Computed values

* InGa₂Al₃N₆ in Cm, +1.2% (010) biaxial strain: PBE+D3 (remark: doubtful) hole conductivity effective mass (directional harmonic mean) 0.641 m_0
* LiBr, two-dimensional crystal: PBEsol average distance from each atom to its closest neighbor 2.516 Å, separation of the outermost nuclei along the surface normal 3.076 Å, shortest Li–neighbor distance in the first coordination shell 2.516 Å, maximum first-shell bond length around lithium 2.598 Å
* GaAl₂N₃ in Cm, 44% unlike-species pairs, Cm ordering: PET-MAD-S 1.6 (machine-learned potential) atomic volume 10.7 Å^3/atom
* Ti₂NbMoN₄ in P3m1, uniaxially strained by +0.5% along [1-100]: SevenNet-l3i5 (machine-learned potential) energy difference ΔE with respect to the unstrained lattice 0.292 meV per atom, applied uniaxial stress (σ > 0 for tension) 1.766 GPa
* NaCl-type ZrB, in the ZrC lattice: PBE Debye temperature from elastic constants 572.5 K
* ordered Ba₀.₅Sr₀.₅HfO₃ in P4/mmm, uniaxially strained by +2% along [001]: PBEsol lattice constant a 4.119 Å, cell parameter along the c axis 8.431 Å, mass density 7.870 g/cm³, average distance from each atom to its closest neighbor 2.239 Å, shortest Sr–neighbor distance in the first coordination shell 2.908 Å, maximum first-shell bond length around strontium 2.913 Å
* CaGaGeH in P3m1: PET-OMat-S (machine-learned potential) (remark: without LO-TO splitting) highest Γ-point phonon frequency 1159 cm^-1
* Sr₂SbNbO₆ in P4/mmm: PBE (remark: without LO-TO splitting) highest Γ-point phonon frequency 645 cm^-1
* SrAl₂TiO₆ in I-42m: SevenNet-0 (machine-learned potential) (remark: without LO-TO splitting) highest Γ-point phonon frequency 807 cm^-1
* KLaSn₂O₆ in P4/mmm, uniaxially strained by -3% along [001]: PBEsol lattice constant a 4.079 Å, cell parameter along the c axis 7.931 Å, mass density 6.436 g/cm³, average distance from each atom to its closest neighbor 2.167 Å, shortest La–neighbor distance in the first coordination shell 2.669 Å, maximum first-shell bond length around lanthanum 2.884 Å
* ordered LiTa₀.₅Nb₀.₅O₃ in P4/mmm: SevenNet-0 (machine-learned potential) wavenumber of the lowest-lying optical phonon at the Brillouin zone centre (negative if imaginary) -259.2 cm^-1
* MnSnTa₂O₈ in C2/m, FM state: r²SCAN (remark: doubtful: it includes the strain energy of another functional's geometry) formation energy -2.49 eV atom⁻¹